Calculated properties

r2SCAN run on Zn2Ni6CN (P4/mmm, #123) finished: wavelength (dip in reflectance) = 420 nm, reflectance (dip in reflectance) = 26 %
r2SCAN run on AlCu5 (Cmmm, #65) finished: wavelength (dip in reflectance) = 460 nm, reflectance (dip in reflectance) = 39 %
r2SCAN run on Mg3Pd3Al (R-3m) finished: wavelength (dip in reflectance) = 430 nm, reflectance (dip in reflectance) = 37 %
r2SCAN run on Pt6YSb (P4/mmm, #123) finished: wavelength (dip in reflectance) = 690 nm, reflectance (dip in reflectance) = 53 %
r²SCAN+rVV10 run on ScLa4Sb5 (I4/mmm, #139) finished: wavelength (dip in reflectance) = 400 nm, reflectance (dip in reflectance) = 37 %
r2SCAN run on TaNb8 (I4/mmm) finished: wavelength (dip in reflectance) = 590 nm, reflectance (dip in reflectance) = 51 %
r²SCAN+rVV10 run on Ni2Sr2Si (R-3m, #166) finished: wavelength (dip in reflectance) = 520 nm, reflectance (dip in reflectance) = 36 %
r2SCAN run on ZnAuRhTi (P4mm, #99) finished: wavelength (dip in reflectance) = 510 nm, reflectance (dip in reflectance) = 48 %
r2SCAN run on BiPt6Sc12 (Im-3, #204) finished: wavelength (dip in reflectance) = 550 nm, reflectance (dip in reflectance) = 48 %
r2SCAN run on Al6Ag6Mg (P6/mmm, #191) finished: wavelength (dip in reflectance) = 700 nm, reflectance (dip in reflectance) = 68 %
r2SCAN run on BiZrHfP (P6_3mc, #186) finished: wavelength (dip in reflectance) = 460 nm, reflectance (dip in reflectance) = 44 %
r2SCAN run on IrRhCr (I4mm, #107) finished: wavelength (dip in reflectance) = 440 nm, reflectance (dip in reflectance) = 65 %
r2SCAN run on Zn3LaGe2 (C2/m, #12) finished: wavelength (dip in reflectance) = 530 nm, reflectance (dip in reflectance) = 55 %
r2SCAN run on Al3Si (Pm-3m, #221) finished: wavelength (dip in reflectance) = 650 nm, reflectance (dip in reflectance) = 85 %
r2SCAN run on ZnIrSc3 (Cmcm, #63) finished: wavelength (dip in reflectance) = 420 nm, reflectance (dip in reflectance) = 34 %
r2SCAN run on CoMnScP2 (I-4m2, #119) finished: wavelength (dip in reflectance) = 670 nm, reflectance (dip in reflectance) = 40 %
r2SCAN run on PdNbTaTi (F-43m, #216) finished: wavelength (dip in reflectance) = 410 nm, reflectance (dip in reflectance) = 62 %
r2SCAN run on Rh2UGe2 (I4/mmm, #139) finished: wavelength (dip in reflectance) = 500 nm, reflectance (dip in reflectance) = 42 %
r²SCAN+rVV10 run on LaS (P6_3/mmc, #194) finished: wavelength (dip in reflectance) = 460 nm, reflectance (dip in reflectance) = 15 %
r2SCAN run on Y2Sc2CBi2 (I4/mmm, #139) finished: wavelength (dip in reflectance) = 610 nm, reflectance (dip in reflectance) = 33 %
r2SCAN run on Nb3Se4 (P6_3/m, #176) finished: wavelength (dip in reflectance) = 730 nm, reflectance (dip in reflectance) = 39 %
r2SCAN run on Ir3NiY2 (R-3m, #166) finished: wavelength (dip in reflectance) = 570 nm, reflectance (dip in reflectance) = 56 %
r2SCAN run on MgZn7 (Fm-3m) finished: wavelength (dip in reflectance) = 460 nm, reflectance (dip in reflectance) = 81 %
r2SCAN run on Sn3La6O2 (I4/mmm, #139) finished: wavelength (dip in reflectance) = 530 nm, reflectance (dip in reflectance) = 38 %